First-principles data

optB88-vdW on rev-vdW-DF2 geometries gives an ordered monolayer of the phosphonic acid C6H2F5O3P (R-PO(OH)2 → RPO3H* + H*, R = pentafluorophenyl, H* on a surface anion) on bare monoclinic ZrO2(-111) (2.25 molecules per nm², 1 per cell) (remark: not checked against measurements; protons moved, so the layer isn't quite the equation's product) a reaction energy per molecule relative to the uncoated surface and gas-phase molecules (negative = favorable) of -3.92 eV.
optB88-vdW on rev-vdW-DF2 geometries gives an ordered monolayer of the thiol C11H22S (R-SH → RS* + ½ H2, R = undec-10-enyl) on bare TiN(100) surface (packing density 4.48 molecules/nm², 2 per supercell) (remark: not checked against measurements) a reaction energy per molecule relative to the uncoated surface and gas-phase molecules (negative = favorable) of -2.43 eV.
optB88-vdW on rev-vdW-DF2 geometries predicts that an ordered monolayer of the phosphonic acid C6H7O3P (R-PO(OH)2 → RPO3H* + ½ H2, R = phenyl) on bare ZrN(100) (4.77 molecules per nm², 2 per cell) (remark: not checked against measurements) has a reaction energy per molecule relative to the uncoated surface and gas-phase molecules (negative = favorable) of -4.51 eV.
optB88-vdW on rev-vdW-DF2 geometries gives an ordered monolayer of the thiol C11H24OS (R-SH → RS* + ½ H2, R = 11-hydroxyundecyl) on bare Rh(111) substrate (packing density 4.02 molecules/nm², 1 per supercell) (remark: not checked against measurements) a reaction energy per molecule relative to the uncoated surface and gas-phase molecules (negative = favorable) of -3.30 eV.